Simulation summary

Calculations on lattice diffusion of Ni in fcc Rh with GGA-PBEsol (remark: the same calculation in r2SCAN missed its lab check) yield an E_m of the substitutional Ni–Rh vacancy pair of 1.74 eV.